Simulation summary

## SiH3 adsorbed on Si-terminated IrSi(011) (axes b < a < c)
optB88-vdW//rev-vdW-DF2 results
remark: the same calculation in rev-vdW-DF2 missed its lab check; some starts fell apart, so it may be short-lived
formation energy (against SiH4(g) and H2(g)): -1.28 eV

## amorphous solid TiAl, rapidly cooled from the liquid state
PBEsol results
remark: a learned potential made the glass
density of states at the Fermi level: 0.94 states/(eV atom)
energy above the P4/mmm crystal: 0.213 eV/atom

## surface obtained from fluorinated wurtzite ZnO(0001) (bridging F density 5.6 nm⁻²) by substituting 2 F per O at a density of 3.7 O nm⁻², reaction O(surface) + F2(g) → 2 F(surface) + 1/2 O2(g), cell area 1.08 nm²
HSE06//r²SCAN+rVV10 results
remark: not checked against measurements; the polar slab has an unscreened field
mean reaction energy (from zero up to this coverage): -4.74 eV

## Al(CH3) adsorbed on the Ni(111) surface
rev-vdW-DF2 results
net Bader charge on the adsorbate: 1.15 e
work function change on adsorption (one adsorbate per 0.85 nm²): -0.48 eV
highest harmonic wavenumber of the adsorbate: 3021 cm-1

## organosilica glass (SiCOH) with Si:CH3 = 3:2 (model composition Si27C18O45H54), one Kr atom, one amorphous cell, at the diffusion path's bottleneck, nearest atom 1.68 Å from its center in the gas-free matrix, minimum penetrant–matrix distance Kr–H 2.74 Å
r²SCAN+rVV10 results
remark: the glass is a bond-switching model
length of the hop over the barrier: 6.9 Å
largest net move of an atom of the glass in the hop over the barrier: 2.2 Å
barrier of that single hop from its shallower side (at coarser settings): 0.49 eV
barrier of that single hop from its deeper side (at coarser settings): 0.62 eV

## amorphous phase of In-Ga-Zn-O with 3:2:1 cation stoichiometry, H atom (neighbours Zn at 1.74 Å (which has 3 O), Ga at 1.76 Å (4 O); nearest O at 2.54 and 2.63 Å) at an O vacancy holding one H (charge 0; as H on metal; the missing O was bonded to 1 In, 1 Ga and 1 Zn; nearest metals Ga at 1.9 Å, In at 2.0 Å, Zn at 2.3 Å, In at 2.8 Å and Ga at 3.0 Å)
r²SCAN results
remark: a learned potential made the glass; it may ionize in a larger cell; this form is never the stable one in HSE06
net s spin on the atom (in its PAW sphere): 0.012 electrons

## Ge (Fd-3m) with Te on 3.12% of the Ge sites (1.4×10²¹ cm⁻³), periodic array of neutral dopants, at the undoped r2SCAN lattice, no spin-orbit coupling, conduction band edge taken at L
TASK on r²SCAN geometries results
remark: not checked against measurements
Fermi level above the conduction band edge (undoped host with as many electrons in rigid bands): 0.725 eV
density of states at the Fermi level (undoped host with as many electrons in rigid bands): 1.1e+22 per eV per cm³

## gaseous GeMeF3
PBE0-D3(BJ) results
Ge-C distance (centre to ligand): 1.904 Å
Ge-F distance (centre to ligand): 1.709 Å
intrinsic atomic orbital charge on the central Ge: 1.80 e
Bader charge on the central Ge: 2.38 e